First-principles data

Task: estimate the LAK on r²SCAN geometries result for a Ga atom (bonded to 4 O; 2.89 Å from the defect) at an O vacancy (charge +2; the missing O was bonded to 2 Ga and 2 Zn; nearest metals Zn at 2.1 Å, Ga at 2.3 Å, Ga at 2.4 Å, Zn at 2.4 Å and Ga at 2.9 Å) in amorphous InGaZnO4 of low density (5.53 g/cm³) (remark: such values missed their lab check; a learned potential made the glass).
Answer: ⁷¹Ga quadrupolar coupling constant C_Q -20.2 MHz